Calculated properties

| formula | case | functional | remark | initial-state oxygen 1s core-electron binding energy minus its mean value in the film without defects [eV] | initial-state chemical shift of the O 1s XPS binding energy from the same atom's defect-free value [eV] |
|---|---|---|---|---|---|
| InGaZnO4 (amorphous, low density, 4.75 g/cm³) | O atom (bonded to 2 In and 2 Zn; 3.48 Å from the defect) at an O vacancy (charge +2; the missing O was bonded to 3 In and 1 Ga; nearest metals In at 2.0 Å, Ga at 2.2 Å, In at 2.4 Å, In at 2.8 Å and Zn at 3.5 Å) | r²SCAN | not checked against measurements; a learned potential made the glass; without the cell's charged background, about 0.2 eV higher per unit of positive charge; with the core hole its sign may differ | 0.44 | -0.09 |